| Formula | Space group | Case | Theory | Change of the net moment by a vacancy [μB] |
|---|---|---|---|---|
| KVTeO<sub>6</sub> | P3, #143 | neutral vacant oxygen site | r2SCAN+U | 0.00 |
| benitoite-type BaSnSi3O9 | - | neutral V_O center | DFT (r2SCAN) | 0.00 |
| Ba<sub>2</sub>CuMoO<sub>6</sub> | I4/mmm, #139 | neutral vacant oxygen site | r2SCAN+U | 0.54 |
| Ba<sub>2</sub>AlTaO<sub>6</sub> | Fm-3m, #225 | neutral vacant oxygen site | DFT (r2SCAN) | 0.00 |
| PdTaNbS<sub>6</sub> | Cm, #8 | neutral vacant sulfur site | r2SCAN+rVV10 | 0.00 |
| CaGaN | P4/nmm, #129 | neutral vacant nitrogen site | r2SCAN+rVV10 | 0.00 |
| Na<sub>2</sub>FeO<sub>4</sub> | Cmcm, #63 | neutral vacant oxygen site | r2SCAN+U | 0.00 |
| K<sub>2</sub>Si<sub>4</sub>O<sub>9</sub> | P6<sub>3</sub>/m, #176 | neutral vacant silicon site | DFT (r2SCAN) | 0.00 |
| BaTa<sub>2</sub>O<sub>6</sub> | P-31m, #162 | neutral vacant oxygen site | DFT (r2SCAN) | 0.00 |
| KAgO | I4/mmm, #139 | neutral vacant silver site | DFT (r2SCAN) | 1 |
| AgTaS<sub>3</sub> | Cmcm, #63 | neutral vacant silver site | DFT (r2SCAN) | 0.00 |
| Sr<sub>2</sub>MnFeO<sub>6</sub> | P4/mmm, #123 | neutral vacant oxygen site | r2SCAN+U | -0.26 |